Calculated properties

tetragonal HfZn₈(100) surface in I4/mmm, 8.3 Å film by PBEsol => work function 4.37 eV
Pb2Sn2S3Se in R-3m by LDA (remark: doubtful: it includes the strain energy of another functional's geometry) => formation energy -0.55 eV/atom